| Crystal | System | Functional | Remark | EV-referenced ε(+5/-1) of bixbyite In2O3 [eV] |
|---|---|---|---|---|
| near-interface C_O after H addition in a stack of amorphous Al2O3 on (001)-oriented bixbyite In2O3 | 0.4 angstroms inside the Al2O3 (amorphous) from interface 1 | TASK | one site in one model; the passivant doesn't stay bonded at the defect; includes a wider rearrangement of the stack; an unsure charge correction; the same calculation in HSE06 missed its lab check | 1.84 |